First-principles data

Formula, Space group, Case, Functional, Total germanium spin population [electrons], Total mercury spin population [electrons], Total oxygen spin population [electrons]
rutile GeO2, P42/mnm, "Hg on Ge's site, charge -1, spin 1/2, about D2h symmetry", HSE06, -0.01, 0.31, 0.70